PBEsol predicts that a sheet of NaBiCl4 has an electron affinity χ of 4.73 eV. PBE gives the (11-20) face of Li2NbBiO6 (No. 148) (5.3 Å thin film) an electron affinity χ of 5.68 eV. PBE+D3(BJ) predicts that an isolated sheet of Sb2Se2Te (No. 160) (1-layer) (remark: doubtful) has an electron affinity χ of 4.68 eV. PBE predicts that the (11-20) face of Si3CGe2 (No. 156) (3.6 Å thin film) has an electron affinity χ of 4.19 eV. PBE gives Cd substituting for Al in a sheet of MgAl2H8 (1 in 8) (remark: doubtful) an electron affinity χ of 5.71 eV. LDA predicts that an isolated sheet of In4TeSeS2 (No. 8) (3 monolayers) (remark: doubtful) has an electron affinity χ of 4.59 eV. PBE+D3(BJ) gives a sulfur-on-selenium substitution (S_{Se}) (next to 1 Bi and 2 Sb) in a sheet of BiSbSe2Te (1 out of 8) (remark: doubtful) an electron affinity χ of 4.67 eV. HSE06@PBE predicts that a (10-10) film of CdTe (about 12 Å thick) has an electron affinity χ of 3.71 eV. PBE predicts that the (0 1 0) face of GaAl3PAs3 (No. 8) (4.0 Å thin film) has an electron affinity χ of 3.70 eV. HSE06 gives the (001) surface of diamond-cubic Ge (Fd-3m) (8.6 Å film, hydrogen-capped) an electron affinity χ of 3.41 eV. HSE06+D3(BJ) gives the (11-20) face of InGaPSb (No. 160) (4.2 Å thin film) an electron affinity χ of 3.39 eV. PBE gives the (001) surface of LuNbO4 (P21) (5.3 Å film) an electron affinity χ of 1.52 eV.